Simulation summary

PBEsol predicts that ZnMg4Te5 (R3m) has a reciprocal of the direction-averaged inverse hole effective mass of 0.355 m_e, a Hill shear modulus of 13.00 GPa, a VRH-averaged elastic modulus E of 35.04 GPa, a single-crystal elastic constant C11 of 58.58 GPa and a single-crystal elastic constant C12 of 28.60 GPa.
r²SCAN predicts that SrCO3 (strontium carbonate) (Imm2) (remark: doubtful) has a reciprocal of the direction-averaged inverse hole effective mass of 3.802 m_e.
LDA gives SnNa2K2O4 (C2/m) (remark: doubtful) a reciprocal of the direction-averaged inverse hole effective mass of 1.288 m_e.
AM05 gives Sr2Sn4Te5S (C2/m) a reciprocal of the direction-averaged inverse hole effective mass of 0.102 m_e.
r2SCAN+SOC gives TlNaI2 (R3m) a reciprocal of the direction-averaged inverse hole effective mass of 0.852 m_e.
PBEsol gives KNa2TlBr2Cl2 (P2/m) (remark: doubtful) a reciprocal of the direction-averaged inverse hole effective mass of 1.169 m_e.
PBEsol predicts that CaInCl3 (Cmcm) has a reciprocal of the direction-averaged inverse hole effective mass of 1.501 m_e, a Hill shear modulus of 9.77 GPa, a VRH-averaged elastic modulus E of 25.63 GPa, a νH of 0.312 and a vL (polycrystal) of 3.350 km/s.
PBEsol predicts that Ga5P3Sb2 (I-4m2) has a reciprocal of the direction-averaged inverse hole effective mass of 0.110 m_e, a Hill shear modulus of 41.13 GPa, a VRH-averaged elastic modulus E of 102.9 GPa, a single-crystal elastic constant C11 of 133.1 GPa and a single-crystal elastic constant C12 of 24.86 GPa.
r²SCAN predicts that Al2Au2Se3Te (C2) (remark: doubtful) has a reciprocal of the direction-averaged inverse hole effective mass of 0.569 m_e.
r²SCAN gives In6AlAs6P (R3m) a reciprocal of the direction-averaged inverse hole effective mass of 0.085 m_e.
PBEsol predicts that As2TlO4F (C2/m) has a reciprocal of the direction-averaged inverse hole effective mass of 1.226 m_e.
r2SCAN+rVV10 predicts that Li2LaNaCl6 (R3) has a reciprocal of the direction-averaged inverse hole effective mass of 1.669 m_e.
PBEsol predicts that GaAuSTe (Cc) has a reciprocal of the direction-averaged inverse hole effective mass of 0.508 m_e.
PBEsol gives Sn3Zn4GeN8 (P1) a reciprocal of the direction-averaged inverse hole effective mass of 0.215 m_e, a Hill shear modulus of 72.71 GPa, a VRH-averaged elastic modulus E of 188.4 GPa, an ω_max(Γ) of the simulation cell of 685.0 cm-1, an energy of mixing ΔE_mix (reference states: ZnGeN2 and ZnSnN2, both in space group Pna21) of 8.953 meV atom⁻¹ and a νH of 0.296.
optB86b-vdW+U predicts that PbCu2SiSe2Te2 (C2) has a reciprocal of the direction-averaged inverse hole effective mass of 0.740 m_e.
GLLB-SC gives Zn2Be2STe3 (Pmm2) a reciprocal of the direction-averaged inverse hole effective mass of 0.322 m_e.